Compound & Space group & Case & Functional & Remark & Formation enthalpy [eV] \\
\hline
rhombohedral WMoS$_{3}$Te & R3m, No. 160 & neutral antisite S on the Mo sublattice, 24 atoms per supercell, pure elements as reference & r2SCAN meta-GGA & doubtful: it includes the strain energy of another functional's geometry & 4.69 \\
tetragonal Ru$_{4}$Al$_{3}$B$_{2}$ & P4/mmm, No. 123 & neutral vacancy on the Al sublattice (next to 2 Al, 4 B and 8 Ru), 36 atoms per supercell, pure elements as reference & optB88-vdW & doubtful: it includes the strain energy of another functional's geometry & 1.99 \\
Ca2Ir4Ga3Al & P-4m2 & neutral Ga vacancy (4-fold site), 30-atom cell, from the pure elements & r2SCAN meta-GGA & - & 2.41 \\
GdH3 & P-3c1 & neutral H vacancy (5-fold site), 24-atom cell, Gd-rich & DFT (PBEsol) & - & 0.01 \\
orthorhombic Hf$_{2}$SnGeO$_{8}$ & Pmmm, No. 47 & neutral antisite Ge on the Sn sublattice, 48 atoms per supercell, pure elements as reference & HSE06 hybrid DFT & - & -0.04 \\
monoclinic Li$_{3}$LuBr$_{6}$ & C2, No. 5 & neutral vacancy on the Br sublattice (site 2 of 3), 30 atoms per supercell, pure elements as reference & optB88-vdW & doubtful: it includes the strain energy of another functional's geometry & 4.49 \\
triclinic Y$_{3}$PO$_{3}$ & P$\bar{1}$, No. 2 & neutral O self-interstitial, 28 atoms per supercell, pure elements as reference & DFT (PBEsol) & - & -3.16 \\
trigonal Cr$_{3}$NbTi$_{2}$N$_{6}$ & P3m1, No. 156 & neutral vacancy on the N sublattice (site 3 of 6), 48 atoms per supercell, pure elements as reference & r2SCAN meta-GGA & - & 2.77 \\
monoclinic HgGa$_{2}$Se$_{2}$Te$_{2}$ & C2, No. 5 & neutral interstitial Ar, 35 atoms per supercell, pure elements as reference & r2SCAN meta-GGA & - & 2.09 \\
orthorhombic Ti$_{3}$InO & Cmcm, No. 63 & neutral vacancy on the Ti sublattice (15-fold site), 30 atoms per supercell, pure elements as reference & HSE06 hybrid DFT & doubtful: it includes the strain energy of another functional's geometry & 1.95 \\
Bi4Se2S & R-3m & neutral Se-on-Bi antisite (6-fold site), 28-atom cell, from the pure elements & rVV10 & - & 1.59 \\
tetragonal La$_{2}$Ir$_{2}$Pt$_{2}$P$_{3}$ & I$\bar{4}$m2, No. 119 & neutral vacancy on the La sublattice, 36 atoms per supercell, pure elements as reference & HSE06 hybrid DFT & doubtful: it includes the strain energy of another functional's geometry & 4.82 \\
trigonal Zr$_{6}$SiSb$_{2}$ & P31m, No. 157 & neutral antisite Si on the Sb sublattice, 27 atoms per supercell, pure elements as reference & PET-OMAD-S (machine-learned potential) & - & 0.16 \\
monoclinic GaAl$_{3}$P$_{3}$As & Cm, No. 8 & neutral vacancy on the Al sublattice (next to 1 As and 3 P), 32 atoms per supercell, pure elements as reference & PET-OMat-S (machine-learned potential) & - & 4.84 \\
Ba2CuN2 & I4/mmm & neutral O interstitial, 25-atom cell, from the pure elements & r2SCAN meta-GGA & - & -1.67 \\
K3NiO2 & P41212 & neutral K vacancy (4-fold site), 24-atom cell, from the pure elements & vdW-DF-C09 & doubtful: it includes the strain energy of another functional's geometry & 1.15 \\